Computed values

When Sc2IrCuGa4 [Amm2] is calculated with DFT-r2SCAN, the optical dielectric constant (real part, 633 nm) is 2.0 and the imaginary relative permittivity (2nk) at 633 nm is 23. When V2MnGa [Immm] is calculated with DFT-r2SCAN, the volume-normalised absorption cross-section of a small spherical particle in water over 400–700 nm is 9.4 μm²/μm³ and the volume-normalised absorption cross-section of a small spherical particle in water over 700–1350 nm is 3.8 μm²/μm³. When La6NiGe2 [P-62m] is calculated with DFT-r2SCAN, the L* is 78, the color coordinate a* is 1, the CIELAB b* is -1 and the C* value in CIELAB color space is 2. We ran DFT-r2SCAN on WCo2Ni [P4/mmm] and found that its DOS at EF is 0.44 per eV per atom. We ran r²SCAN+rVV10 on RbAmPS4 [P21/m] and found that its net spin moment is 1.00 μB per atom. When IrSnAs [P21/c] is calculated with DFT-r2SCAN, the DOS at the Fermi level (SOC included) is 0.41 per eV per atom. We ran DFT-r2SCAN on Ruddlesden-Popper Ba2SnO4 [I4/mmm] and found that its effective mass of conduction electrons within the a–b plane is 0.40 m0 and its electron effective mass along [001] is 0.43 m0. We ran DFT-r2SCAN on YMgAg4Al2 [R-3m] and found that its volume-normalised absorption cross-section of a small spherical particle in water over 400–700 nm is 21 μm²/μm³ and its volume-normalised absorption cross-section of a small spherical particle in water over 700–1350 nm is 4.3 μm²/μm³. We ran r²SCAN+U on monoclinic FeAsO4 [P21/c] and found that its modulus of rigidity (G) is 40.6 GPa, its Young's modulus E is 105 GPa, its Poisson's ratio is 0.29, its ρ_calc is 4.30 g/cm3, its bulk modulus −V(∂P/∂V) is 78.1 GPa and its universal anisotropy index A^U is 0.60. When it is measured, the density is 4.32 g/cm³ (monoclinic, single crystal, specific gravity). When Ca2EuV2O8 [R-3m] is calculated with DFT-r2SCAN, the number of electrons in occupied 2p states per O atom is 4.9 and the mean energy of the filled oxygen 2p states measured from the valence band edge is -5.55 eV. When Y4PdPt2 [R-3m] is calculated with DFT-r2SCAN, the volume-normalised absorption cross-section of a small spherical particle in water over 400–700 nm is 30 μm²/μm³ and the volume-normalised absorption cross-section of a small spherical particle in water over 700–1350 nm is 7.2 μm²/μm³. When Ni3Se4O10Cl2 [C2/m] is calculated with r²SCAN+U, the stiffness matrix element C46 is 5.7 GPa. When CsMoH2Br8 [P-1] is calculated with DFT-HSE06, the size of the largest magnetic moment inside any molybdenum atomic sphere is 0.80 μB. We ran DFT-r2SCAN on AgBiMo2O8 [I-4m2] and found that its hole effective mass in the ab plane is 3.3 m0 and its effective mass of holes in the c direction is 4.8 m0. We ran DFT-r2SCAN on PaGeSe [I4/mmm] and found that its Pa-projected spin moment magnitude from a calculation with spin-orbit coupling is 0.14 μB. We ran DFT-r2SCAN on LaAg6Sn6 [Immm] and found that its E_f is -0.11 eV/atom.